First-principles data

Crystal, System, Theory, Remark, pre-reactive complex energy relative to the separated reactants (free molecule and empty glass) [eV]
amorphous-phase GeSe₂, "reaction Ge-Se + HCl → Ge-Cl + H-Se of one molecule with one Ge-Se bond, site selected as typical, Ge–Se distance 2.35 Å, first shell of 4 Se for the attacked Ge and 2 Ge for the leaving Se, Ge–Se–Ge = 107°", r2SCAN on r2SCAN+rVV10 geometries, not checked against measurements; a learned potential made the glass, 0.57
amorphous-phase As₂Se₃, "reaction Se-Se + HF → Se-F + H-Se of one molecule with one Se-Se bond, at one 2.35 Å bond picked for a low transition state, for a low product and as typical, with the attacked Se bonded to 1 Se and 1 As, and the leaving Se to 1 Se and 1 As at an angle of 101° to the bond", rev-vdW-DF2 on r2SCAN+rVV10 geometries, not checked against measurements; a learned potential made the glass, -0.25
Si₃₀C₁₀O₅₅H₃₀ model of organosilicate glass (SiCOH) with a methyl-to-silicon ratio of 1:3, "reaction Si-O + HBr → Si-Br + H-O of one molecule with one Si-O bond, one site chosen for a low-lying TS, d(Si–O) = 1.62 Å, ∠Si–O–Si = 122°, 4 O on the attacked Si, 2 Si on the leaving O", r2SCAN+rVV10, not checked against measurements; the glass is a bond-switching model, -0.44
amorphous Si₄₂C₁₀O₆₄ cell representing H-free SiOC with 9 at.% C, "reaction Si-C + CH3OH → Si-OCH3 + H-C of one molecule with one Si-C bond, Si–C 1.92 Å, one bond taken as typical, target Si linked to 2 O and 2 C, outgoing C linked to 4 Si at 100°/110°/113° to the bond", r2SCAN on r2SCAN+rVV10 geometries, not checked against measurements; the glass is a bond-switching model, -0.29